| formula | theory | remark | harmonic specific heat at 500 K [J/g·K] | harmonic specific heat at 600 K [J/g·K] |
|---|---|---|---|---|
| amorphous (ZrO₂)₀.₃₈₉(TiO₂)₀.₂₉₂(HfO₂)₀.₂₃₈(Y₂O₃)₀.₀₈₁ | r2SCAN+rVV10 | a learned potential made the glass | 0.503 | 0.520 |